First-principles data

Within r2SCAN shifted to the HSE06 gap + SOC, KH2At in P21/m is found to have a refractive index n (λ → ∞) of 1.72, a high-frequency relative permittivity of 2.95, an index of refraction n for 589 nm light of 1.78, a static electronic birefringence of 0.052, a refractive-index anisotropy at 589 nm of 0.058 and an Abbe value of 16.